amorphous SiO2 with 4.1 OH per nm², reaction O-[C4H12NSi]* + HfCp2Cl2 → O-Hf(C5H5)2Cl* + [C4H12NSi]Cl (HfCp2Cl2 = dichlorobis(cyclopentadienyl)hafnium) at a full inhibitor layer of bis(dimethylamino)dimethylsilane (bound by SiMe2(NMe2)2 + H* → SiC4H12N* + C2H7N; 2.1 per nm²), less one molecule per cell,, 1.45 nm² cell, gas at 10 Pa
functional: transition-state theory on optB88-vdW//r2SCAN+rVV10
remark: not checked against measurements; a spectator ligand has slipped on or left its metal; one patch of a glass that a learned potential made; the reference layer relaxed to a lower form; the slab has a lower form; with estimated vibrations
log10 of the rate constant from the adsorbed state in s⁻¹ at 250 °C: -15.5